First-principles data

Task: estimate the r2SCAN-L result for B7NP6 (space group I-4m2) (+3% biaxial strain in (001), no Poisson relaxation).
Answer: me* 0.37 mₑ

Task: estimate the r2SCAN+SOC result for C8H8Br4 (space group P21/c) (external pressure of 2 GPa) (remark: doubtful).
Answer: me* 2.10 mₑ

Task: estimate the HSE06 result for hafnium(IV) oxide (space group Pbcn) (ε_[001] = -0.75%, uniaxial).
Answer: me* 0.94 mₑ

Q: What does rev-vdW-DF2 give for hafnium trisulphide (space group Cmcm)?
A: The me* is 0.61 mₑ.

Task: estimate the HSE06 result for Sr2ZrHfO6 (strontium zirconium hafnium oxide) (space group C2/m).
Answer: me* 0.59 mₑ

Task: estimate the HISS result for Y3Sc3Al2N8 (yttrium scandium aluminum nitride) (space group R3m).
Answer: me* 0.36 mₑ

Q: What does TASK give for Cs2NaLi2Br5 (cesium sodium lithium bromide) (space group P-1)?
A: The me* is 0.45 mₑ.

Task: estimate the LDA result for Cs3Cl2Br (space group P-6m2) (+1.6% uniaxial strain along [0001], other dimensions held).
Answer: me* 0.51 mₑ

Q: What does HSEsol give for Rb2LaYTe4 (space group P2/m) (remark: doubtful)?
A: The me* is 0.49 mₑ.

Q: What does LDA give for LuAlB2O6 (space group R-3)?
A: The me* is 1.37 mₑ.

Q: What does r²SCAN give for AlGaTa2O8 (aluminum gallium tantalum oxide) (space group Cm) (remark: doubtful)?
A: The me* is 1.37 mₑ.

Task: estimate the PBEsol result for Cd2Ge3O8 (space group C2/m).
Answer: me* 0.23 mₑ